Computed values

orthorhombic Rb2HfH6 in Ama2 by r²SCAN => conduction-band density-of-states effective mass 1.3 m_0, effective density of states at the conduction band edge at 300 K 3.6e+19 cm^-3, energy separation to the next conduction band 0.25 eV, effective hole mass 1.5 m_0, mh* (DOS) 1.6 m_0, 300 K effective density of valence-band states NV 5e+19 cm^-3
tetragonal Fr2YbI4 in I4/mmm by r2SCAN+SOC => SOC-induced valence-band spin splitting 0.00 meV, VB spin-splitting coefficient α 0.00 eV Å, spin splitting ΔCB 0.00 meV, conduction-band spin-splitting coefficient α 0.00 eV Å
tetragonal TiFe4Al8 in I4/mmm by r²SCAN => Ti local moment -0.86 Bohr magnetons, Fe local moment 1.88 Bohr magnetons
orthorhombic Fr4AtBr3 in Cmmm by r2SCAN+rVV10 shifted to the HSE06 gap => long-wavelength index of refraction 1.70, electronic dielectric constant 2.88, real refractive index (589 nm) 1.73, Δn (long-wavelength limit) 0.002, birefringence (λ = 589 nm) 0.003, Abbe number 29
trigonal MgPaUO6 in P-31c by r²SCAN => first-neighbor distance r(Mg–O) 2.11 Å, first-neighbor distance r(U–O) 2.15 Å, first-neighbor distance r(Pa–O) 2.20 Å
YRhCuAu in Pmmm by r²SCAN => density of states at the Fermi level with spin-orbit coupling 0.11 per eV per atom
tetragonal SrZnSbF in P4/nmm by r²SCAN => absolute value of eQV_zz/h at the zinc nucleus 3.83 MHz, max. NQR freq. (Zn) 1.15 MHz, antimony electric field gradient (Vzz) 0.68 ×10²¹ V/m², asymmetry parameter η of the Sb EFG tensor 0.00, absolute value of eQV_zz/h at the antimony nucleus 8.96 MHz, max. NQR freq. (Sb) 2.69 MHz
tetragonal La2RhPd4Sb3 in P-4m2 by r²SCAN => optical absorption per unit volume of a small spherical particle in water between 400 and 700 nm 20 μm²/μm³, optical absorption per unit volume of a small spherical particle in water between 700 and 1350 nm 7.3 μm²/μm³